Simulation summary

compound & symmetry & theory & formation energy [eV/atom] \\
\hline
KTa(PO4)2 & C2/m & r2SCAN+rVV10 & -2.7 \\
SrCu9Zn2 & I41/amd & r²SCAN & -0.1 \\
K2VS2F & P-3m1 & r²SCAN & -1.9 \\
Sr7Ag8Mg(AsO4)8 & Cm & HSE06 & -1.7 \\
body-centered cubic Nb & - & r2SCAN+rVV10 & 0.0 \\
ordered TlI0.4Cl0.6 & C2/m & r2SCAN+rVV10 & -1.0 \\
CoAl7W8O32 & Cm & r2SCAN+U & -2.6 \\
VSi15N32 & R-3 & r²SCAN & -0.6 \\